crystal, space group, case, method, remark, result
CH3C adsorbed on Si-terminated PtSi(011) (axes b < a < c), -, -, RPBE//rev-vdW-DF2, the same calculation in rev-vdW-DF2 missed its lab check; the surface itself rearranges, energy of formation from CH4(g) and H2(g) 3.07 eV
isolated slab with 2 metal-atom layers built from bulk P42/nmc Hf0.5Zr0.5O2 in the (001) orientation, -, "indexed on a 3.6 × 3.6 × 5.2 Å cell, Hf and Zr in alternate planes, with 2 H2O taken up on each face per 26 Å² cell", one-shot HSE06 on r2SCAN+rVV10 orbitals and geometries, "the same calculation in r2SCAN+rVV10 missed its lab check; the film left that phase as it relaxed, and what it became depends on the search; the bare film was held to its symmetry", "energy of adsorption on the initially bare film, per H2O (negative when energetically favoured) -1.000 eV"
diamond cubic Si, Fd-3m, "Mn on Si's site, charge -1, spin 2, about Cs symmetry, nucleus: Si with 3 Si at 2.33 to 2.36 Å and 1 Mn at 2.47 Å, 2.47 Å from the atom with the most spin", HSE06, may be spin-contaminated, integrated spin magnetization in the atom's Voronoi volume -0.219 electrons; local s-channel spin population (PAW-sphere projection) -0.022 electrons; net p-electron spin within the atom's projector augmented-wave sphere -0.110 electrons; d contribution to the site's PAW-sphere spin magnetisation 0.007 electrons
amorphous HfO2 with 6.7 OH per nm², -, "reaction O-H* + HfCp2Cl2 → O-Hf(C5H5)Cl2* + CpH (HfCp2Cl2 = dichlorobis(cyclopentadienyl)hafnium) at a full inhibitor layer of aniline (bound by aniline + OH* → C6H6N* + H2O; 4.2 per nm²), less one molecule per cell,, 1.19 nm² cell", ωB97M-V//r2SCAN+rVV10, "not checked against measurements; from a constrained structure, not a true saddle; one patch of a glass that a learned potential made", "apparent activation energy relative to the separated reactants 1.32 eV; surface reaction barrier starting from the adsorbed state 2.42 eV; increase in TS energy caused by the inhibitor, relative to the uninhibited surface, each at its best site 1.98 eV"
Cu, Fm-3m, "cleavage fracture along a (111) sheet of O_i defects, 4.52 O per nm² or 1 per 4 primitive cells of the plane, neutral cell, cut between atomic planes 2.06 Å apart", r²SCAN, -, unrelaxed separation energy at an opening displacement of 0.25 Å 0.191 J/m2; unrelaxed separation energy at an opening displacement of 0.45 Å 0.483 J/m2; unrelaxed separation energy at an opening displacement of 0.49 Å 0.546 J/m2; unrelaxed separation energy at an opening displacement of 0.65 Å 0.791 J/m2; unrelaxed separation energy at an opening displacement of 0.9 Å 1.131 J/m2; unrelaxed separation energy at an opening displacement of 1.4 Å 1.604 J/m2
electron-induced loss of a singly charged hydrogen cation from gas-phase IrH2F2 leaving neutral IrHF2 and 2 free electrons, -, -, PBE0-D3(BJ)//ωB97X-D3(BJ), not checked against measurements, thermochemical reaction threshold ΔE(0 K) 16.13 eV
clean RuAl(110) surface, -, "O atom (bonded to N, and to Ru of the surface) of intact adsorbed Co(CO)3(NO), coverage 1.00 per nm²", r2SCAN ΔSCF on r2SCAN+rVV10 geometries, "its lab check passed, but had no case like this; at best metastable, as a reacted form is lower", oxygen 1s electron binding energy below the Fermi level after calibration against a single experimental peak 530.82 eV
amorphous InGaZnO4 cooled from the melt at 3 K/ps, -, "O atom (bonded to 2 In and 1 Zn; 3.19 Å from the defect) at interstitial H (charge +1; as a hydroxyl; nearest metals Ga at 2.3 Å, Ga at 2.7 Å, In at 2.8 Å, Zn at 2.9 Å and In at 3.0 Å)", LAK on r2SCAN geometries, such values missed their lab check; a learned potential made the glass; includes a lasting rearrangement of the glass, oxygen-17 quadrupolar coupling C_Q 4.63 MHz